{"formula": "Si₃N₄(0001) (β phase, NH₂: 6.0 nm⁻², NH: 6.0 nm⁻²)", "case": "intact adsorbed tBuCOOH, coverage 0.67 per nm²", "xc": "r2SCAN on r2SCAN+rVV10 geometries", "ΔVL on adsorption with respect to the adsorbate-free substrate [eV]": 0.41}